r²SCAN+rVV10 with HSE06 band edges gives the MoSi2N4/GeS vdW heterojunction (remark: this method failed a lab check: barrier for holes) a band offset VBM(bottom layer) − VBM(top layer) of 0.515 eV.
HSE06 + SOC predicts that the interface of Si with Si1−xGex (x = 0.375), (001) orientation, at the in-plane lattice constant of Si has a band offset CBM(second layer) − CBM(first layer) of 0.125 eV, a band offset VBM(first layer) − VBM(second layer) of -0.392 eV, a theoretical energy gap of the first layer of 1.123 eV and a theoretical energy gap of the second layer of 0.856 eV.